Computed values

Compound	Symmetry	Theory	γ_surf [J/m²]
(1 1 1) Ta2WTc surface	Fm-3m, No. 225	r2SCAN	3.5
(1 1 1) WRe surface	P4/nmm, No. 129	PBEsol	3.6